Computed values

We ran PET-OMat-S (machine-learned potential) on Sr$_2$AgTl [P2$_1$/m, monoclinic] (at the lattice parameters of Sr$_2$AgAl) (remark: doubtful: it relaxed to a cell whose proportions differ from the given one's by over 8%) and found that its bulk modulus B is 31 GPa.
When Ba$_2$LaCoO$_6$ [Fm-3m, cubic] ((001)-plane biaxial strain: -1%) is calculated with r2SCAN, the magnetic moment per atom is 0.20 μB per atom.
When Zr$_2$Ta$_2$NbFe [C2/m, monoclinic] is calculated with RPA@r2SCAN, the E$_f$ is -0.08 eV atom⁻¹.
We ran SevenNet-0 (machine-learned potential) on Ca2Au2Ga3Al [Cm] (at 2 GPa) and found that its V/N is 19.8 A^3/atom.